At the RPBE//rev-vdW-DF2 level, the reaction (CH3)3CNH2* → (CH3)3CNH* + H* on Mo(110) precovered with 3.6 PF3 per nm² (1.12 nm² cell) (remark: any barrier to entering the layer is left out) shows an energy of the activated complex relative to the reactant in the gas phase of 0.85 eV.
At the r2SCAN+rVV10//rev-vdW-DF2 level, the reaction Ru(tmm)(CO)3* → Ru(tmm)(CO)2* + CO* on Ru(10-15) precovered with 8.9 CO per nm² (1.69 nm² cell, tmm: trimethylenemethane) (remark: the same calculation in rev-vdW-DF2 missed its lab check on clean surfaces' barriers) shows an energy of the activated complex relative to the reactant in the gas phase of -3.53 eV.